HgSnZn2Te4 [C2/m]
functional: MACE-MPA-0 (machine-learned potential)
G_VRH: 7.99 GPa
modulus of elasticity (Hill average): 22.47 GPa
Poisson's ratio (Voigt–Reuss–Hill average): 0.406
polycrystalline longitudinal sound velocity: 2.632 km s⁻¹
S-wave velocity of the polycrystalline material: 1.048 km s⁻¹
elastic-constant Debye temperature TD: 117.2 K

RbPuCO5 [P63/mmc]
functional: MACE-MPA-0 (machine-learned potential)
G_VRH: 21.01 GPa
modulus of elasticity (Hill average): 52.32 GPa
c11: 104.8 GPa
c12: 52.73 GPa
c13: 7.86 GPa
c33: 32.79 GPa